- GaN (0001) slab carrying 0.75 Cl per top Ga, reaction Ga(CF3COO)* + Cl* + CF3COOH(g) → Ga(CF3COO)2* + HCl(g) at a top Ga atom (originally bonded to 3 N and 2 Cl), 1.05 nm² cell: HSE06-D3(BJ)//r²SCAN+rVV10 (remark: not checked against measurements; a state may be metastable; the polar slab has an unscreened field) reaction energy ΔE for taking up the ligand 3.65 eV
- a-InGaZnO (In:Ga:Zn = 1:4:1), Zn atom (bonded to 4 O; 2.41 Å from the defect) at interstitial H (charge +1; as a hydroxyl; nearest metals Ga at 2.3 Å, Zn at 2.4 Å, Zn at 2.4 Å, Ga at 2.7 Å and Ga at 3.0 Å): HSE06 on r²SCAN geometries (remark: such values missed their lab check; a learned potential made the glass) ⁶⁷Zn quadrupolar coupling constant C_Q 14.4 MHz
- amorphous In<sub>2</sub>O<sub>3</sub>, O atom (of a hydroxyl; neighbours In at 2.10 Å (which has 6 O), In at 2.27 Å (6 O), In at 2.48 Å (7 O); H at 0.973 Å; 0.97 Å from the defect) at interstitial H (charge +1; as a hydroxyl; nearest metals In at 2.4 Å, In at 2.4 Å, In at 2.5 Å, In at 2.7 Å and In at 3.5 Å): r²SCAN ΔSCF (remark: a learned potential made the glass; the structure isn't a minimum in HSE06; without the cell's charged background, about 0.2 eV higher per unit of positive charge) E<sub>B</sub>(O 1s) − ⟨E<sub>B</sub>(O 1s, defect-free film)⟩ 1.90 eV
- GaP (F-43m) with Zn on 3.12% of the Ga sites (7.7×10²⁰ cm⁻³), periodic array of neutral dopants, at the undoped r2SCAN lattice, no spin-orbit coupling: r²SCAN (remark: not checked against measurements) hole Fermi energy E<sub>v</sub> − E<sub>F</sub> of the undoped host at equal hole density in the rigid-band approximation 0.216 eV, N(E<sub>F</sub>) of the undoped host with rigid bands at the same hole concentration 5.5e+21 per eV per cm³
- single Ru adatom at a close-packed step of Au(100): GGA-PBEsol (remark: the adatom is metastable, as it's lower once it enters or rearranges the surface) adatom energy at the step bottom relative to the terrace -0.238 eV
- unpassivated (110) face of rutile-structured TiO<sub>2</sub>, ordered monolayer of the phosphonic acid C11H25O4P (R-PO(OH)2 → RPO3H* + H*, R = 11-hydroxyundecyl, H* on a surface anion), 2.61 molecules per nm², 1 per cell: r²SCAN+rVV10 on rev-vdW-DF2 geometries (remark: not checked against measurements; sensitive to the slab's thickness) energy of reaction per attached molecule starting from the unfunctionalised substrate and the gas (negative if downhill) -3.75 eV
- NiSi (Pnma), Nb migration by the interstitial mechanism, axes b < a < c: PBEsol on r²SCAN geometries (remark: not checked against measurements; the whole cell distorts, so it may depend on the cell's size) E<sub>m</sub> along [010] 2.42 eV, migration barrier within the (001) plane 2.75 eV, migration energy for three-dimensional diffusion 2.75 eV, solution energy at the highest saddle point, relative to bulk Nb 4.97 eV, direct interstitial hopping barrier (no intermediate substitutional configuration) 1.33 eV
- Pca2₁ ZrO<sub>2</sub> with Si on 3.12% and Ti on 3.12% of the cation sites, stress-free, one quasi-random Zr30SiTiO64 cell, uniform polarization reversal with the polar and spacer layers swapping roles: r²SCAN+rVV10 (remark: not checked against measurements; the polar phase is strongly distorted) energy offset of the reversed-polarization state from the starting state, without dopant migration -0.1 meV per formula unit, half of the polarisation reversal 2P_s along the c-axis 33.8 μC/cm²
- hydroxylated HfO<sub>2</sub> (monoclinic) (-111), 2.3 terminal + 2.3 bridging OH/nm^2, reaction O-Hf(NEtMe)3* + O → O-HfO(NEtMe)2* + NEtMe (ligand's substitution by a radical; following O-H* + Hf(NEtMe)4 → O-Hf(NEtMe)3* + HNEtMe; the grafted Hf is bonded to two O of the surface), 1.31 nm² cell: r²SCAN+rVV10 (remark: not checked against measurements; an electron probably moves on adsorption; its electronic state is in doubt; the surface has already gained unpaired spins) adsorption energy of the reactant before it reacts (negative values mean binding) -1.94 eV
- amorphous ternary oxide containing gallium and zinc in a mole ratio of 1 to 1, Zn atom (bonded to 4 O; 3.42 Å from the defect) at interstitial H (charge -1; as H on metal; nearest metals Zn at 1.7 Å, Ga at 1.8 Å, Zn at 3.1 Å, Zn at 3.2 Å and Ga at 3.2 Å): r²SCAN (remark: not checked against measurements; a learned potential made the glass; usually not the lowest form at this charge; without the cell's charged background, about 0.2 eV higher per unit of positive charge; with the core hole its sign may differ) initial-state Zn 1s core-level binding energy shift relative to the Zn average in the defect-free film 0.05 eV, Zn 1s BE shift (initial state only, same atom, defective minus pristine) -0.04 eV
- a-InGaZnO (In:Ga:Zn = 1:3:2), Zn atom (bonded to 4 O; to 5 O without the defect; 3.80 Å from the defect) at an O vacancy (charge 0; the missing O was bonded to 1 Ga and 3 Zn; nearest metals Zn at 1.2 Å, Ga at 1.4 Å, Zn at 3.0 Å, Zn at 3.2 Å and Ga at 3.2 Å): HSE06 on r²SCAN geometries (remark: such values missed their lab check; a learned potential made the glass; includes a lasting rearrangement of the glass) ⁶⁷Zn quadrupolar coupling constant C_Q 28.8 MHz
- amorphous ternary oxide containing gallium and zinc in a mole ratio of 1 to 2, O atom (bonded to 1 Ga and 3 Zn; 3.75 Å from the defect) at an O vacancy (charge 0; the missing O was bonded to 1 Ga and 2 Zn; nearest metals Ga at 1.5 Å, Zn at 1.5 Å, Zn at 2.1 Å, Ga at 3.2 Å and Zn at 3.4 Å): HSE06 on r²SCAN geometries (remark: such values missed their lab check; a learned potential made the glass) ¹⁷O quadrupole coupling constant (C_Q) 2.38 MHz
- the reaction MoCl4* → MoCl3* + Cl* on Mo(321) precovered with 7.2 CH3 per nm², 1.11 nm² cell: optB88-vdW//rev-vdW-DF2 (remark: the same calculation in rev-vdW-DF2 missed its lab check on clean surfaces' barriers; the saddle has no imaginary mode on a rigid slab; the layer rearranges into a higher form than its reference, and a lower one may exist; the search may have missed a lower arrangement of the layer) apparent activation energy relative to the gas-phase reactant -2.71 eV, difference in gas-referenced transition-state energy between the covered and clean surfaces (covered − clean) 3.11 eV
- homogeneous gas reaction in which NbH<sub>3</sub>F<sub>2</sub> and AlH<sub>3</sub> swap ligands to yield NbH<sub>4</sub>F and AlH<sub>2</sub>F: collision-limit rate theory on ωB97M-V//ωB97X-D3(BJ) (remark: not checked against measurements; no saddle was found, and the real rate may be far lower; the pair may be trapped as a complex) log10 rate constant (upper bound, cm3 molecule-1 s-1, 100 °C, high-P limit) -13.9, log10 rate constant (upper bound, cm3 molecule-1 s-1, 200 °C, high-P limit) -12.6, log10 rate constant (upper bound, cm3 molecule-1 s-1, 300 °C, high-P limit) -11.8, log10 rate constant (upper bound, cm3 molecule-1 s-1, 400 °C, high-P limit) -11.2
- oxygen interstitial near the heterointerface of an amorphous Al<sub>2</sub>O<sub>3</sub> film on amorphous SiO<sub>2</sub>, 2.6 Å into the amorphous Al2O3 from interface 1, bonded to 1 Al + 1 Si at charge +1, bonded to 1 Al + 1 Si at charge -2, Fermi level at the VBM of amorphous Al2O3, against O2 molecules: r²SCAN (remark: one site in one model; the defect moves or rebonds away from this site; not checked against measurements) E<sub>f</sub> (q = +1) 1.26 eV, E<sub>f</sub> (q = 0) 1.49 eV
- F_Se in free-standing puckered monolayer GeSe: HSE largest stable q (signed) 1 e, most negative stable charge state -1 e
- pristine (-111) facet of m-ZrO<sub>2</sub>, O atom (in C9H21O3Ti; bonded to C and Ti) of reacted Ti(OiPr)4 (split into C9H21O3Ti (on O and Zr) and C3H7O (on Zr)), coverage 0.56 per nm²: r²SCAN ΔSCF on r²SCAN+rVV10 geometries (remark: not checked against measurements; other products may be lower) oxygen 1s core-level binding-energy shift relative to O bonded to C and Ti in gaseous Ti(OiPr)4 0.17 eV, initial-state part of the O 1s shift (relative to O bonded to C and Ti in gaseous Ti(OiPr)4) 1.31 eV, final-state (screening) part of the O 1s shift (relative to O bonded to C and Ti in gaseous Ti(OiPr)4) -1.14 eV
- β-Si<sub>3</sub>N<sub>4</sub>(0001) with 6.0 NH<sub>2</sub>/nm² and 6.0 NH/nm², band of the symmetric N-H stretch of NH2 bonded to Si (one mode per cell) at the reacting site after the step N-H* + HfI4 → N-HfI3* + HI, 1.5 nm² cell: rev-vdW-DF2 (remark: such values missed their lab check in r2SCAN+rVV10; the product may have lower forms) harmonic vibrational wavenumber ν̃ 3395 1/cm
- Ge, Ge vacancy adjacent to substitutional Bi, at the measured lattice, charge -2, spin 1/2, about Cs symmetry, nucleus: Ge with 4 Ge at 2.45 to 2.46 Å, 4.26 Å from the atom with the most spin, mean of 2 alike: HSE (remark: probably depends on the cell's size; sensitive to the k-mesh; the isotropic part lacks core polarization) ⁷³Ge principal hyperfine coupling constant of smallest magnitude -2.78 MHz, ⁷³Ge principal hyperfine coupling constant of intermediate magnitude -2.84 MHz, ⁷³Ge A-tensor eigenvalue of largest magnitude -6.13 MHz
- amorphous ternary oxide containing gallium and zinc in a mole ratio of 5 to 1, O atom (bonded to 2 Ga and 1 Zn; 2.66 Å from the defect) at an O vacancy holding one H (charge -1; as H on metal; the missing O was bonded to 3 Ga; nearest metals Ga at 1.9 Å, Ga at 2.0 Å, Ga at 2.5 Å, Ga at 2.9 Å and Zn at 3.0 Å): HSE06 on r²SCAN geometries (remark: such values missed their lab check; a learned potential made the glass; metals trap two of the electrons; includes a lasting rearrangement of the glass) ¹⁷O quadrupole coupling constant (C_Q) 4.71 MHz
- V2N (P-31m), interstitial C, under 1 bar each of CH4 and H2, if no compound forms: r²SCAN (remark: not checked against measurements; the lowest interstitial has a host atom off its site, which may take a high barrier to reach; in the undisturbed crystal it would dissolve less, bind to vacancies more strongly and perhaps move faster) common logarithm of the equilibrium C-to-host atom ratio in solid solution at 100 °C -6.7
- alpha-quartz SiO<sub>2</sub> (P3<sub>2</sub>21), substitutional Ga impurity at the Si site adjacent to a substitutional Ga impurity at the Si site, charge -1, spin 1/2, about C1 symmetry, nucleus: Si with 4 O at 1.59 to 1.62 Å, 3.99 Å from the atom with the most spin: HSE (remark: the isotropic part lacks core polarization) weakest principal silicon-29 hyperfine coupling 0.02 MHz, intermediate-magnitude principal value of the ²⁹Si hyperfine tensor 0.67 MHz, ²⁹Si A-tensor eigenvalue of greatest magnitude 0.91 MHz
- O dangling bond (backed by one Hf) near the interface of amorphous HfO<sub>2</sub> on monolayer MoS<sub>2</sub>, 1.4 Å into the amorphous HfO2 from interface 1, total charge 0, reaction: O-H + H′2 → O-H′ + HH′: HSE06+D3(BJ) (remark: one path at one site in one model; not checked against measurements) E<sub>FS</sub> − E<sub>IS</sub> 0.00 eV
- Si on Ta's site in amorphous TaN, mean over sites: r²SCAN (remark: not checked against measurements; a learned potential made the glass; only 2 sites gave a value; sites were chosen for an easy hop of the host's atom) binding energy with an adjacent tantalum vacancy, positive when binding is favorable 0.28 eV, activation energy offset from tantalum self-diffusion by vacancy hopping (migration energy difference minus vacancy binding energy) -1.29 eV
- 4H-SiC, Si monovacancy adjacent to antisite C on the Si sublattice, on the hexagonal site of Si and the quasi-cubic site of Si, net spin 3 μB at charge -1 and 2 μB at charge -2: HISS + one-dimensional multiphonon theory with HSE06 coupling (remark: the spin is unsure; from an extrapolated curve; such values missed their lab check badly, and real capture can be far faster) electron capture cross section by direct multiphonon emission at 300 K for the defect in charge state -1 3.4e-19 cm²
- the aqueous oxidation of the Si-Ge bond of SiH(GeH3)2-GeH3 (a cluster model of SiGe) by H2O2 with HCl, 3 further explicit waters, etchant at 1 mol/L, its parts already together, one-step oxidation: ωB97M-V/SMD//B3LYP-D4 (remark: this method missed its lab check; ωB97M-V's barriers for Ge and SiGe are far above those from measured etch rates) gas-phase electronic component of the free-energy barrier at 25 °C 134.9 kJ/mol, ΔΔG‡_solv (continuum model, 25 °C) -45.5 kJ/mol, contribution of the zero-point energy change to the free energy of activation at 25 °C -2.2 kJ/mol, thermal enthalpy term in the activation free energy at 25 °C 0.7 kJ/mol, entropic contribution (−TΔS‡) to the Gibbs free energy of activation at 25 °C 53.3 kJ/mol
- hydroxylated wurtzite ZnO(0001) (5.6 bridging OH nm⁻²), reaction O-ZnEt* + H2O2 → O-Zn(OEt)* + H2O (oxidant's insertion; following O-H* + ZnEt2 → O-ZnEt* + C2H6; the grafted Zn is bonded to one O and one OH of the surface), 1.08 nm² cell: HSE06-D3(BJ)//r²SCAN+rVV10 (remark: not checked against measurements; a higher saddle may lie on the way; other bonds change too; the polar slab has an unscreened field; the saddle covers only a later part of the step; the saddle covers only part of the step) energy barrier of the reverse surface reaction, from adsorbed products 3.44 eV
- gaseous InH(OH2), name: aquahydridoindium: binary-encounter-Bethe (BEB) theory on G0W0 levels//ωB97X-D3(BJ) (remark: this method missed its lab check) maximum total EI cross section 8.02 Å²
- Si0.5Ge0.5(100)-(2×1), with one H on each dimer atom, then modified (added HF: 4.9 per nm²), recoil ejection of SiF3 from the surface, kick along the outward normal to the group SiF3 as a whole, which has 1 Si-Ge bond to the surface and whose Si lies 1.44 Å below the highest atom, 1.22 nm² cell at 0 K: r²SCAN+rVV10 on r²SCAN geometries (remark: not checked against measurements) single-point removal energy of neutral SiF<sub>3</sub> with no geometry optimization 3.39 eV
- reaction Mo((CH3)3CN)2(N(CH3)2)2* → Mo((CH3)3CN)2(CH3NCH2)(N(CH3)2)* + H* on Si-terminated Mo3Si(110): rev-vdW-DF2 (remark: this method puts whole depositions too far uphill) reaction energy at infinite separation of the adsorbed species 0.41 eV
- transition state of the gas-phase abstraction Sc(acac)3 + OH → Sc(CH3C(O)CHC(CH2)O)(acac)2 + H2O, doublet path; acac: acetylacetonate: ωB97X-D3(BJ) r(C–H) for the bond being broken 1.22 Å, C-H Mayer bond order (breaking bond) 0.67, interatomic distance R(O-H) of the incipient bond 1.32 Å, O–H Mayer bond order (forming bond) 0.36
- CHNH<sub>2</sub> on the Al/Cu-terminated (101) facet of the θ phase of CuAl<sub>2</sub>: r²SCAN+rVV10//rev-vdW-DF2 (remark: the same calculation in rev-vdW-DF2 missed its lab check) formation energy referenced to gas-phase CH<sub>4</sub>, NH<sub>3</sub> and H<sub>2</sub> 1.43 eV